Calculated properties

formula  space group  theory  field gradient Vzz (Ca) [×10²¹ V/m²]  field gradient's asymmetry (Ca)  quadrupole coupling size (Ca) [MHz]  highest NQR line (Ca) [MHz]  field gradient Vzz (Mg) [×10²¹ V/m²]  field gradient's asymmetry (Mg)
CaMg2Rh  Pnma, #62  r²SCAN  3.11  0.91  3.07  0.600  2.02  0.76